First-principles data

At the r²SCAN level, Ga3AlO3 (C2/m) shows a ΔH_f of -1.8 eV/atom. According to r²SCAN+U, orthorhombic Fe3V2O8 (Cmce) has a ΔH_f of -2.0 eV/atom. According to r²SCAN+U, monoclinic Cu2NiF8 (P2/c) has a ΔH_f of -1.8 eV/atom. At the r²SCAN level, Ti3O3N (Pm-3m) shows a ΔH_f of -2.8 eV/atom. At the r²SCAN level, orthorhombic Fe11Ni9Si12 (Amm2) shows a ΔH_f of -0.4 eV/atom. At the r²SCAN level, hexagonal Mg2Nb3VN6 (P6_3/mcm) shows a ΔH_f of -1.3 eV/atom. At the r²SCAN level, rhombohedral CrRhSn2 (R-3m) shows a ΔH_f of -0.3 eV/atom. According to r²SCAN+U, tetragonal MnTeO4 (I4_1md) has a ΔH_f of -1.5 eV/atom. According to r²SCAN, Fe3Pd4Au (P4/mmm) has a ΔH_f of -0.1 eV/atom. At the r²SCAN level, triclinic ScGaSiO5 (P-1) shows a ΔH_f of -3.0 eV/atom. At the HSE06 level, orthorhombic Ba3YInSb4 (P2_12_12_1) shows a ΔH_f of -1.1 eV/atom. At the PBEsol level, tetragonal Cu7NiAl8S16 (P-4m2) shows a ΔH_f of -0.8 eV/atom. At the r²SCAN level, triclinic Mg4In2O6(O2) (P-1) shows a ΔH_f of -2.2 eV/atom. According to HSE06, monoclinic ordered Cs0.25Na1.75S5 (Pm) has a ΔH_f of -0.5 eV/atom. According to r²SCAN+rVV10, tetragonal ZrSbAs (P4/nmm) has a ΔH_f of -0.8 eV/atom. At the r²SCAN+rVV10 level, tetragonal CaSnP2 (I-42d) shows a ΔH_f of -0.6 eV/atom. According to r²SCAN+U, Fe2O3 (C2/m) has a ΔH_f of -1.6 eV/atom. Experiment gives Fe2O3 (α, R-3c) a formation enthalpy of -824.2 kJ/mol (298 K). According to r²SCAN, orthorhombic Pd2HfO5 (Imm2) has a ΔH_f of -1.6 eV/atom. According to r²SCAN+rVV10, orthorhombic YInW2N6 (Pbca) has a ΔH_f of -0.8 eV/atom. At the r²SCAN+rVV10 level, trigonal NaInSb (P-3m1) shows a ΔH_f of -0.3 eV/atom. At the r²SCAN level, monoclinic AlB8 (P2_1/c) shows a ΔH_f of 0.0 eV/atom. At the r²SCAN level, triclinic LiV4TlC42S8 (P1) shows a ΔH_f of -0.3 eV/atom. According to r²SCAN+rVV10, BiRuTaO7 (Imma) has a ΔH_f of -1.7 eV/atom. At the r²SCAN level, orthorhombic Tl2YOsO7 (Cmmm) shows a ΔH_f of -1.6 eV/atom. At the r²SCAN level, tetragonal CrCoIrPdPtZn3 (P4mm) shows a ΔH_f of -0.3 eV/atom. According to r²SCAN+D4, trigonal Sb2Po2Se (P-3m1) has a ΔH_f of -0.1 eV/atom. According to r²SCAN, triclinic MoCu6 (P-1) has a ΔH_f of 0.0 eV/atom. According to r²SCAN, NbMnAuSnSi (P21/m) has a ΔH_f of -0.2 eV/atom. According to r²SCAN+U, tetragonal Cu2GeO4 (P4/nmm) has a ΔH_f of -1.2 eV/atom. At the r²SCAN+U level, triclinic Au2Ti2O5 (P-1) (spin polarisation off) shows a ΔH_f of -2.2 eV/atom. According to HSE06, monoclinic K2Mo2O7 (C2/c) has a ΔH_f of -2.1 eV/atom. At the r²SCAN+U level, cubic ordered Cs0.75Na0.25Fe3O5 (Fm-3) shows a ΔH_f of -1.6 eV/atom.